r2SCAN shifted to the HSE06 gap run on monoclinic Rb2KPbF8 in P2/m finished: n (E ∥ a, λ = 589 nm) = 1.42, b-axis refractive index at 589 nm = 1.44, refractive index along c* at a wavelength of 589 nm = 1.55
DFT (r2SCAN) run on orthorhombic BaLaCuSi3 in Fmmm finished: plasma frequency = 2.30 eV, r.m.s. Fermi speed = 3.29 ×10⁵ m/s, ρλ = 32.5 ×10⁻¹⁶ Ω m², minimum plasma frequency = 1.80 eV, maximum Drude plasma frequency = 2.63 eV, ρλ along the most favorable axis = 24.7 ×10⁻¹⁶ Ω m²